Computed values

## Ni6In2BiSb (Pmm2), +0.5% biaxial strain in the (100) plane
DFT-r2SCAN results
lattice parameter a: 4.177 Å
cell length b: 5.189 Å
c: 7.338 Å
density: 9.529 g cm⁻³
avg. NN distance r_NN: 2.509 Å
min. Sb–1NN distance: 2.382 Å

## tetragonal ordered Hf0.5Zr0.5N (P4/mmm, no. 123)
DFT-PBE results
N(E) within ~0.2 eV of E_F: 0.317 states/eV per atom
average v_F: 9.749 10⁵ m/s
G_VRH: 152.2 GPa
VRH-averaged elastic modulus E: 382.0 GPa
C11: 443.5 GPa
C12: 230.0 GPa

## monoclinic Hf1 O8 Ru1 Ti2 (C2/m, no. 12), on the lattice of HfZrTi2O8
DFT-PBEsol results
N(E) within ~0.4 eV of E_F: 0.299 states/eV per atom
spin polarization around the Fermi energy: -67.48 %
maximum local spin moment: 1.376 Bohr magnetons

## hexagonal lithium antimonide, on the lattice of Li3Bi
DFT-PBEsol results
theoretical energy gap: 0.5 eV
experiment: unstrained Li3Sb (α, Na3As type, P63/mmc): band gap 1.0 eV (thermal gap, approximate)

## trigonal Al1 As1 Ga2 Sb2 (P3m1, no. 156), +1% biaxial strain in the (0001) plane
DFT (LDA) results
volume: 27 Å3/atom

## tetragonal K1 O6 Ta1 Ti2 (P4mm, no. 99), on the lattice of KSc2TaO6
RPBE results
N(E) within ~0.2 eV of E_F: 0.195 states/eV per atom
spin polarization around the Fermi energy: 63.31 %
maximum local spin moment: 1.042 Bohr magnetons

## tetragonal As1 W1 (I41md, no. 109)
DFT-PBE results
C13: 153.5 GPa
C33: 246.8 GPa
C44: 74.98 GPa

## CuMnSb (I-4m2)
DFT-PBE results
volume: 19 Å3/atom